Simulation summary

r2SCAN+rVV10 gives Na2ZrS3 (space group No. 12) a bulk modulus of 50 GPa. hybrid DFT (HSE06) gives CuC6O4N6H4 (space group P21/c) a computed band gap Eg of 4.30 eV. r2SCAN+rVV10 gives Ca4Sb2S(211) surface (space group No. 122) a γ_surf of 0.78 J/m2. DFT (r2SCAN) gives AcMg3Zn2(11-20) surface (space group No. 191) (remark: on the Ac3MgZn2 side of (11−20), next to Ac) a r2SCAN E_act for CH4_ads dissociation of 1.10 eV, a dissociative adsorption barrier of gas-phase CH4 (r2SCAN) of 0.935 eV and a r2SCAN transition-state energy for CH4 dissociation of 0.93 eV. DFT (r2SCAN) predicts that FeSi2 (space group Fm-3m) has a heat of formation of -0.08 eV per atom. In experiments on FeSi2 (Cmce), the formation enthalpy is -18.6 kcal/mol (298 K). r2SCAN+U+rVV10 predicts that CrOF (space group No. 31) has a mass per unit volume of 4.62 g/cm³ and an energy above the lowest-energy combination of other phases of 50 meV per atom. DFT (r2SCAN) predicts that CaCoO2(111) surface (space group No. 63) has a γ_surf of 0.88 J/m2. DFT (r2SCAN) predicts that BaAg2Ga(0001) surface (space group No. 166) has a work function Φ of 1.86 eV. r2SCAN+rVV10 predicts that a neutral S vacancy in HgCd2S3 (space group Cc) has a net magnetic moment of the vacancy supercell relative to the pristine supercell of 0.00 Bohr magnetons. r2SCAN+rVV10 predicts that V_Ag[0] in AgGaSeS (space group No. 9) (Ag-rich chemical potentials) has a defect formation enthalpy ΔHf of 0.78 eV. DFT (r2SCAN) gives Ho2GaSi (space group P21/m) (remark: 4f moments left out; the magnetic order is undecided) a net magnetic moment μ of 0.09 Bohr magnetons per atom. the study of doping limits (r2SCAN+rVV10, against HSE06's band edges) gives Ga3AlP4 (space group P-43m) a p-type doping limit above the VBM of -0.40 eV and an EC − EF at the n-type doping limit of -0.32 eV.